First-principles data

With hybrid DFT (HSE06), we obtain for In7PAs6 in R3m ([11-20] axis strained uniaxially by +1%) a computed band gap E_g of 0.42 eV.
Calculations on Fe8Co2GaSn in I4/mmm with DFT (PBEsol) yield a computed band gap E_g of 0.00 eV.